Calculations on orthorhombic PtLa₂O₄ [Cmce, no. 64] with HSE06 yield a calculated band-gap energy of 1.9 eV.

Calculations on the (102) surface plane of tetragonal AlCd₂AgTe₄ [I4̄, no. 82] with r2SCAN+rVV10 yield a surface energy σ of 0.4 J m-2.